DFT results

hydroxylated alpha-phase Al2O3 (0001) with 15.3 × 10¹⁴ bridging OH groups per cm², C atom (in C4FeO4; bonded to O and Fe; C-O 1.15 Å, C-Fe 1.79 Å; one of 2 alike) of the adsorbed product of the step Fe(CO)5 → Fe(CO)4* + CO, coverage 0.73 per nm²
functional: r²SCAN ΔSCF on r²SCAN+rVV10 geometries
remark: not checked against measurements; the product may have lower forms; less sure, as electrons probably drifted into a level that the hole pulls down
core-level C 1s binding-energy shift (relative to C bonded to O and Fe in gaseous Fe(CO)5, a mean over 5 such atoms): -2.18 eV
final-state (screening) part of the C 1s shift (relative to C bonded to O and Fe in gaseous Fe(CO)5, a mean over 5 such atoms): -0.93 eV

4H-SiC(0001) surface functionalized with one OH at each top-layer Si site, C atom (bonded to H, O and 2 C) of intact adsorbed AlMe2(OiPr), coverage 1.02 per nm²
functional: HSE06 ΔSCF on r²SCAN+rVV10 geometries
remark: not checked against measurements; an idealized termination
C 1s BE shift from gas-phase DMAI (reference atom: C bonded to H, O and 2 C): -0.69 eV

Ru(0001), with a quarter layer of O in hcp hollows (2×2), C atom (in C6H8Ru; bonded to 2 H and 2 C; one of 2 alike) of reacted (benzene)(1,3-cyclohexadiene)ruthenium (split into C6H8Ru (on O and Ru) and C6H6 (with no bond to the surface)), coverage 0.99 per nm²
functional: r²SCAN ΔSCF on r²SCAN+rVV10 geometries
remark: not checked against measurements; other products may be lower
core-level C 1s binding-energy shift (relative to C bonded to 2 H and 2 C in gaseous Ru(C6H6)(chd), after adding the adsorbate-free surface's work function): 0.35 eV
initial-state part of the C 1s shift (relative to C bonded to 2 H and 2 C in gaseous Ru(C6H6)(chd), after adding the adsorbate-free surface's work function): 2.01 eV
final-state (screening) part of the C 1s shift (relative to C bonded to 2 H and 2 C in gaseous Ru(C6H6)(chd), after adding the adsorbate-free surface's work function): -1.66 eV

pristine β-Si3N4(0001), C atom (in C2H7Si; bonded to 3 H and Si; one of 2 alike) of reacted SiHMe3 (split into C2H7Si (on N and Si) and CH3 (on Si)), coverage 0.67 per nm²
functional: HSE06 ΔSCF on r²SCAN+rVV10 geometries
remark: not checked against measurements; the surface is metastable, as it has a lower form; other products may be lower
core-level C 1s binding-energy shift (relative to C bonded to 3 H and Si in gaseous SiHMe3): 0.00 eV